With rev-vdW-DF2, we obtain for the band of the Ge-P stretch of PH2 bonded to Ge (mixed with the motion of the slab's own bonds; one mode per cell) at the reacting site after the step PH3(g) → PH2* + H* (at two bonded surface atoms (bare Ge and bare Ge)) on (110)-oriented germanium with hydrogen surface termination outside the reaction site (cell area 1.4 nm²) (remark: the product may have lower forms) a mean length of the stretching bonds of 2.365 Å.

Calculations on the band of the antisymmetric Si-H stretch of SiH3 bonded to Si (one mode per cell) at the reacting site after the step Si2H6(g) → Si2H5* + H* (at two bonded surface atoms (bare Si and bare Si)) on otherwise H-covered Si(110) (1.3 nm² cell) with GGA-PBEsol (remark: the product may have lower forms) yield a mean length of the stretching bonds of 1.498 Å.

With r²SCAN+rVV10, we obtain for the band of the Hf-Cl stretch of Cl bonded to Hf (one mode per cell) at the reacting site before the step O-H* + (O)2HfCl2* → (O)3HfCl* + HCl (earlier: HfCl4 binds at O-H and loses Cl as HCl, then the grafted group loses Cl as HCl to another O-H) on amorphous SiO2 surface with 4.1 OH groups per nm² (cell area 1.5 nm²) (remark: one small patch, and a learned potential made the glass) a mean length of the stretching bonds of 2.309 Å and a Cartesian force constant between the bond's two atoms (along the bond) of 16.2 eV/Å².

With GGA-PBEsol, we obtain for the band of the symmetric N-H stretch of NH2 bonded to Si (one mode per cell) at the reacting site before the step N-HfCl3* + NH3 → N-HfCl2(NH2)* + HCl (earlier: HfCl4 binds at N-H and loses Cl as HCl) on (0001) surface of β-Si3N4 bearing 6.0 NH2 and 6.0 NH per square nanometer (cell area 1.5 nm²) a mean length of the stretching bonds of 1.019 Å.

Calculations on the band of the Mo-O stretch of O bonded to Al and Mo (one mode per cell) at the reacting site before the step O-MoF5* + H2O → O-MoF4(OH)* + HF (earlier: MoF6 binds at O-H and loses F as HF) on hydroxylated alpha-Al2O3 (0001) carrying 15.3 × 10¹⁴ bridging OH/cm² (cell area 1.4 nm²) with rev-vdW-DF2 yield a mean length of the stretching bonds of 1.772 Å.

With rev-vdW-DF2, we obtain for the band of the antisymmetric Si-C stretch of CH3 bonded to Si (mixed with the rock of CH3 bonded to Si; one mode per cell) at the reacting site after the step N-H* + SiMe3(NMe2) → N-SiMe3* + HNMe2 on AlN(10-10), with one NH2 on each top Al and one H on each top N (0.9 nm² cell) (remark: the product may have lower forms) a mean length of the stretching bonds of 1.886 Å.